DFT results

According to B2GP-PLYP-D3(BJ)//ωB97X-D3(BJ), the gas-phase dissociative electron attachment e⁻ + SeO2Cl → SeOCl + O⁻ (remark: not checked against measurements) has a thermochemical reaction threshold ΔE(0 K) of 0.99 eV.

At the ωB97M-V//ωB97X-D3(BJ) level, the gas-phase dissociative electron attachment e⁻ + isoprene → CH3C(CH2)CHCH + H⁻ (parent molecule: 2-methyl-1,3-butadiene) (remark: not checked against measurements) shows a thermochemical reaction threshold ΔE(0 K) of 3.95 eV.

According to r2SCAN-D4//ωB97X-D3(BJ), the gas-phase dissociative electron attachment e⁻ + C3F8 → n-C3F7⁻ + F (parent molecule: octafluoropropane) (remark: not checked against measurements) has a thermochemical reaction threshold ΔE(0 K) of 3.41 eV.

According to r2SCAN-D4//ωB97X-D3(BJ), the gas-phase DEA pathway from Ti(NH2)4 to the fragment anion NH2⁻ and its neutral counterpart Ti(NH2)3 (remark: not checked against measurements) has a thermochemical reaction threshold ΔE(0 K) of 3.12 eV.